Calculated properties

compound; space group; system; functional; remark; result
aqueous conversion of [Hf(C6H4O2)(OH)3(H2O)]⁻ (distorted octahedral, singlet, ligand bound by 2 phenolic O) to [Hf(C6H4O2)(OH)3]⁻ (trigonal bipyramidal, singlet, ligand bound by 2 phenolic O); -; "balanced by liquid water; ligand, in any protonation state: catecholate"; LC-ωPBE-D3(BJ)/SMD//B3LYP-D4 with no outer waters; not checked against measurements; standard Gibbs energy change at 25 °C 9.3 kJ mol⁻¹
elementary step Ta(NH2)Br3* → Ta(NH2)Br2* + Br* on the N-terminated (10-11) surface of ε-phase TaN; -; -; harmonic transition-state theory on optB88-vdW//rev-vdW-DF2; "the same calculation in rev-vdW-DF2 missed its lab check on barriers; no saddle, as the path falls straight to the products"; "log10 kf(200 °C) in s⁻¹ 12.7; log10 kf(300 °C) in s⁻¹ 12.7; log10 kf(400 °C) in s⁻¹ 12.6; log10 of the backward rate constant in site⁻¹ s⁻¹ at 300 °C and unit coverages 6.8"
the gas-phase reaction Mo(CO)5(NMe3) → Mo(CO)4(NMe3) + CO; -; -; a collision-limit estimate on PBE0-D3(BJ); not checked against measurements; "log10 k∞ (s⁻¹), upper bound, 200 °C 0.8; log10 k∞ (s⁻¹), upper bound, 300 °C 3.7; log10 k∞ (s⁻¹), upper bound, 400 °C 5.8"
InGaZnO4 with an amorphous structure; -; "Zn atom (bonded to 4 O; 2.84 Å from the defect) at interstitial H (charge -1; as H on metal; nearest metals Zn at 1.7 Å, Zn at 1.7 Å, Zn at 2.6 Å, Zn at 2.8 Å and Zn at 3.3 Å)"; DFT (r2SCAN); "not checked against measurements; a learned potential made the glass; usually not the lowest form at this charge; includes a lasting rearrangement of the glass; without the cell's charged background, about 0.2 eV higher per unit of positive charge; with the core hole its sign may differ"; "Zn 1s binding energy shift without final-state effects, relative to the Zn average in the defect-free film -0.63 eV; initial-state ΔBE(Zn 1s) vs. the same atom without the defect -0.10 eV"
InAs (F-43m) with Mg replacing 3.7% of the In atoms (6.6×10²⁰ cm⁻³); -; periodic array of neutral dopants, at the undoped r2SCAN+rVV10 lattice, site symmetry -43m; DFT (r2SCAN); not checked against measurements; "average bond length around Mg 2.583 Å; displacement of the Mg atom from its ideal lattice site 0.00 Å; average distance from the original host atom to its nearest neighbors before substitution 2.634 Å"
clean (110) surface of tungsten; -; "reaction HfCpCl3 → Hf(C5H5)Cl2* + Cl* (HfCpCl3 = trichloro(cyclopentadienyl)hafnium) at a full inhibitor layer of bis(dimethylamino)dimethylsilane (bound by SiMe2(NMe2)2 → SiC4H12N* + C2H6N*; 1.3 per nm²), 1.48 nm² cell, gas at 10 Pa"; transition-state theory on optB88-vdW//r2SCAN+rVV10; "not checked against measurements; with estimated vibrations"; log10(k/s⁻¹) from the adsorbed state at 250 °C -1.2
NH2/NH-terminated amorphous Si3N4 (4.3 NH2/nm², 4.3 NH/nm²); -; "reaction [C5H7O2]* + Ru(EtCp)(dmpd) → dmpd* + [C5H7O2]Ru(EtCp) (Ru(EtCp)(dmpd) = (2,4-dimethylpentadienyl)(ethylcyclopentadienyl)ruthenium) at a full inhibitor layer of acetylacetone (enol) (bound by Hacac + NH2* → C5H7O2* + NH3; 3.4 per nm²), less one molecule per cell,, 1.16 nm² cell"; HSE06-D3(BJ)//r2SCAN+rVV10; "not checked against measurements; from a constrained structure, not a true saddle; its edge-sharing tetrahedra may be unusually reactive; one patch of a glass that a learned potential made; the slab has a lower form"; ETS − E(separated reactants) 6.46 eV
(101) surface of α-cristobalite SiO2 with a single-silanol density of 4.9 nm⁻²; -; "N atom (in C6H20InN3; bonded to 2 C and In; accepting an H bond from O) of reacted In(NMe2)3 (turned into C6H20InN3 (with H2 from the slab, on O)), coverage 0.61 per nm²"; HSE06 ΔSCF on r2SCAN+rVV10 geometries; "not checked against measurements; other products may be lower"; core-level N 1s binding-energy shift (relative to N bonded to 2 C and In in gaseous In(NMe2)3) 0.88 eV
gallium nitride (GaN); -; Al on the Ga site paired with a Ga vacancy defect, charge -1, spin 1, about C1 symmetry, nucleus: Ga with 4 N at 1.92 to 1.96 Å, 1.92 Å from the atom with the most spin, the highest in isotropic coupling's size of 3 such; hybrid DFT (HSE06); -; "nuclear quadrupole coupling constant (NQCC) of gallium-69 11.5 MHz; quadrupole asymmetry parameter 0.73; local spin population from Voronoi analysis -0.005 electrons; s contribution to the site's PAW-sphere spin magnetisation -0.006 electrons; l = 1 component of the spin population in the atom's PAW sphere -0.011 electrons; d contribution to the site's PAW-sphere spin magnetisation 0.009 electrons"
bare AlN(10-10); -; "F atom (in F4W; bonded to W; F-W 1.87 Å) of reacted WF6 (split into F4W (on Al and N) and 2 × F (on Al)), coverage 1.08 per nm²"; r2SCAN ΔSCF on r2SCAN+rVV10 geometries; "its lab check passed, but had no case like this; other products may be lower"; F 1s XPS binding energy referred to the vacuum level of the surface before adsorption and calibrated to a single measured peak 688.98 eV
the aqueous cleavage of the Si-Si bond of Si(OH)3-SiH3 (a cluster model of silicon) by water (helped by ethylenediamine); -; 3 further explicit waters, etchant at 1 mol/L, associative path; r2SCAN-D4/SMD//B3LYP-D4; "this method missed its lab check; the change with temperature is unreliable"; lg(k/s⁻¹) per bond from Eyring theory at 80 °C and c(etchant) = 1 mol/L 5.2
single H2 molecule in an interstitial position in amorphous Ga2O3; -; Fermi level at the conduction band minimum, against H2 gas; HSE06 (relaxed in HSE06); "a learned potential made the glass; not checked against measurements"; standard deviation in the energy of formation of non-dissociated H2 across sites adjoining voids (net charge 0) 0.15 eV
amorphous Al2O3 with 7.2 OH per nm²; -; reaction Hf(NEtMe)4 → Hf(NEtMe)3* + NEtMe* (Hf(NEtMe)4 = tetrakis(ethylmethylamido)hafnium), 2.22 nm² cell, gas at 10 Pa; transition-state theory on r2SCAN+rVV10; "this method missed its lab check on sticking probabilities; includes a surface proton's move; one patch of a glass that a learned potential made; the slab has a lower form; with estimated vibrations"; "log10 of the pre-exponential factor for the reaction from the adsorbed state in s⁻¹ at 250 °C 13.8; log10(k/s⁻¹) from the adsorbed state at 250 °C 3.6"
the midpoint of the slip by 1/2[1-11] on (110) in a random bcc W0.917Re0.083 alloy; -; without segregation; DFT (r2SCAN); not checked against measurements; generalized stacking fault energy (GSFE) 1780 mJ/m²
gas-phase reaction RhCp(C2H4)2 + NH3 → Rh(NH2)(C2H4)2 + CpH; -; -; CCSD(T)//PBE0-D3(BJ); not checked against measurements; reaction enthalpy change, ΔH_rxn (298 K) 215.4 kJ mol⁻¹
one extra H2O molecule (intact or dissociated into two OH groups) in amorphous In-Ga-Zn-O (In:Ga:Zn = 1:3:6); -; at a site beside a void where it rests at charge 0 as two hydroxyls, with O bonded to Ga at 1.93 Å, Zn at 2.18 Å, In at 2.28 Å, and O bonded to Zn at 2.00 Å, Zn at 2.08 Å, Ga at 2.12 Å, Fermi level at the conduction band minimum, against water vapour; DFT (r2SCAN); "a learned potential made the glass; not checked against measurements, and a related check on crystals missed; without dispersion; one site in one model"; ΔEf (charge 0) -0.95 eV
pristine copper (111) substrate; -; C atom (bonded to 3 F, and to Cu of the surface) of intact adsorbed CF3, coverage 1.14 per nm²; RPBE ΔSCF on r2SCAN+rVV10 geometries; its lab check passed, but had no case like this; C 1s BE (vs. EF, one-point calibration to experiment) 288.93 eV
shorted metal-ferroelectric-metal structure of Pca2_1 Hf0.5Zr0.5O2(001) with Mo(110) as top and bottom electrodes; -; 8 cation planes thick, ordered alloy, bcc Mo strained to fit the film, abrupt single-domain model, polarization counted from cubic fluorite, with 1/6 O removed for each outermost cation at its top interface, polarized toward the top interface, at the interface that the polarization points away from; r2SCAN+rVV10; not checked against measurements; "interface distance d from the film's terminal cations to the electrode's first atomic layer 2.79 Å; rumpling of the electrode's first atomic plane 0.27 Å; total Bader charge in the interface-side half of the electrode slab 3.06 e/nm²; mean Bader charge q_Bader of the film's outermost O -1.24 e; largest outward offset of the film's O from its terminal cation layer 1.48 Å"
amorphous In-Ga-Zn-O (In:Ga:Zn = 3:1:2); -; "O atom (bonded to 3 In and 1 Ga; 3.32 Å from the defect) at interstitial H (charge +1; as a hydroxyl; nearest metals In at 2.6 Å, In at 2.6 Å, In at 2.7 Å, Ga at 2.8 Å and Ga at 2.9 Å)"; DFT (r2SCAN); "such values missed their lab check; a learned potential made the glass"; "C_Q(¹⁷O) 2.57 MHz; η (EFG) 0.65"
fluorinated monoclinic HfO2(-111), with 18.3 F per nm²; -; "surface O atom (bonded to 2 Hf; 3.6 Å below the adsorbate-free surface's top heavy atom) beside intact adsorbed SiMe2(NMe2)2, coverage 0.76 per nm²"; r2SCAN on r2SCAN+rVV10 geometries; "the surface is metastable, as it has a lower form; a bond of the surface opens"; "Bader charge on O in the ground state -1.18 e; final-state Bader charge of O, including the core-hole charge -0.72 e"
adsorbed SiCl on the (111) surface of platinum; -; 1.29 nm² cell; rev-vdW-DF2; -; "Ē_f per adsorbate (θ = 0.8 nm⁻², zero of energy: SiH4(g), HCl(g), H2(g)) -3.26 eV; Ē_f per adsorbate (θ = 3.1 nm⁻², zero of energy: SiH4(g), HCl(g), H2(g)) -3.14 eV; Ē_f per adsorbate (θ = 6.2 nm⁻², zero of energy: SiH4(g), HCl(g), H2(g)) -3.04 eV; Ē_f per adsorbate (θ = 7.0 nm⁻², zero of energy: SiH4(g), HCl(g), H2(g)) -2.97 eV"
bare NiAl(110); -; "surface Al atom (bonded to 6 Ni and 3 Al, and to O of the adsorbate; 0.2 Å above the adsorbate-free surface's top heavy atom) beside intact adsorbed MoOCl4, coverage 1.08 per nm²"; RPBE ΔSCF on r2SCAN+rVV10 geometries; "its lab check passed, but had no case like this; may be in another magnetic state; its calibration, in a metal, may not carry over; at best metastable, as a reacted form is lower"; Al 2p3/2 BE (vs. EF, one-point calibration to experiment) 72.80 eV
BH2Br* on Mo(110); -; -; rev-vdW-DF2; "this method missed its lab check on binding energies; some starts fell apart, so it may be short-lived"; "ΔG_ads (harmonic approximation, 200 °C, 10 Pa) -1.66 eV; ΔG_ads (harmonic approximation, 300 °C, 10 Pa) -1.40 eV; ΔG_ads (harmonic approximation, 400 °C, 10 Pa) -1.14 eV"
dimerized Ge(100)-(2×1) slab with one Ge–OH and one Ge–H bond per dimer (all Ge–OH on the same side of the row); -; band of the bend of GeH bonded to three Ge (6 modes per cell) at the reacting site after the step O-H* + HfCl4 → O-HfCl3* + HCl, 1.3 nm² cell; r2SCAN+rVV10; the product may have lower forms; "position of the band's lowest-lying mode in the harmonic approximation 528 1/cm; highest harmonic normal-mode frequency within the band 568 1/cm"
atomistic model 3 of SiO2 on the (001) surface of silicon; -; "Si atom (bonded to 3 O at 1.63 to 1.65 Å and 1 Si at 2.39 Å; 1.8 Å from the defect's centre; 0.1 Å into the amorphous SiO2 from the interface) at a Si vacancy (charge 0; 0.6 Å into the Si from the interface) in a stack"; hybrid DFT (HSE06); "one small model of the interface; includes a wider rearrangement of the stack; atoms move off their sites"; ground-state Si partial charge from intrinsic atomic orbitals 1.47 e
amorphous In-Ga-Zn-O (In:Ga:Zn = 1:4:1); -; "O atom (of a hydroxyl; neighbours Ga at 1.90 Å (which has 5 O), Ga at 2.00 Å (6 O); H at 0.963 Å; 0.96 Å from the defect) at interstitial H (charge -1; as a hydroxyl; nearest metals Ga at 2.4 Å, Ga at 2.4 Å, Ga at 2.5 Å, In at 2.7 Å and In at 2.9 Å)"; HSE06 ΔSCF on r2SCAN geometries; "a learned potential made the glass; metals trap two of the electrons, and in HSE06 such forms are almost never as stable as charge +1; includes a lasting rearrangement of the glass; without the cell's charged background, about 0.2 eV higher per unit of positive charge"; O 1s binding energy relative to the average for oxygen in the defect-free film 1.11 eV
tetragonal polymorph of HfO2 (P42/nmc) with cerium replacing 6.25% of the host cations; -; clamped to the polar phase's (001) plane at -2% biaxial strain, in its own lowest orientation, one quasi-random Hf30Ce2O64 cell; DFT (LDA); not checked against measurements; "pseudocubic short-axis length 4.906 Å; intermediate pseudocubic lattice parameter 5.096 Å; longest edge of the pseudocubic cell 5.131 Å"
Al; Fm-3m; interstitial H at the 1/2⟨110⟩ 60° dislocation, Burgers vector 1/2⟨110⟩, line along ⟨110⟩, glide plane (111), one defect per 8.5 Å of line; RPBE on PBEsol geometries; the same calculation in r2SCAN missed its lab check; dislocation binding energy Eb (Eb > 0 means attraction) 0.16 eV
4H-SiC; P63mc; interstitial N, in its lowest form at each charge; hybrid DFT (HSE06); not checked against measurements; "ΔE^f (q = +1, EF = Ev, hydrostatic, ΔV/V0 = -1.5%) 229 meV; ΔE^f (q = +1, EF = Ev, hydrostatic, ΔV/V0 = +1.5%) -221 meV; E_form(ε_biax = -2%) − E_form(ε_biax = 0), (001) plane, q = +1, EF = EV 628 meV; E_form(ε_biax = +2%) − E_form(ε_biax = 0), (001) plane, q = +1, EF = EV -500 meV; formation energy at -1% strain under [100] uniaxial stress relative to the unstrained crystal, charge state +1, energetically most favourable orientation, Fermi level at the valence band maximum 92 meV; formation energy at +1% strain under [100] uniaxial stress relative to the unstrained crystal, charge state +1, energetically most favourable orientation, Fermi level at the valence band maximum -155 meV"
Ag single atom on free-standing 1H-phase MoS2 monolayer with one Re dopant occupying one Mo site; -; where it lands; r2SCAN+rVV10; -; "atoms-in-molecules (AIM) charge on Ag 0.29 e; Hirshfeld spin moment of Ag 0.13 μB; total magnetisation 0 μB; d_min(Ag–S) 2.69 Å"
Pca2_1 ZrO2 (011) slab in vacuum (8 cation layers); -; polar axis c, in-plane lattice relaxed, with areas as cut, with 1 × (OH⁻ added on the positive face and H⁺ added on the negative face) per 38 Å² cell; PBEsol on r2SCAN+rVV10 geometries; "not checked against measurements; sensitive to the arrangement of H"; vacuum level of the positively polarized surface relative to the negatively polarized surface 0.73 eV
CuAu-I ordered InGaAs2; P-4m2; H at an interstitial site paired with H at an interstitial site, In and Ga in alternate (001) planes (the real alloy is mostly random), charge 0, atom: As with 2 Ga at 2.46 to 2.51 Å and 2 In at 2.65 Å, 2.6 Å from the defect; PBEsol ΔSCF on r2SCAN geometries; "such values missed their lab check; one k-point can split like atoms by about 0.3 eV"; As 3d binding energy shift with respect to the pristine bulk -0.03 eV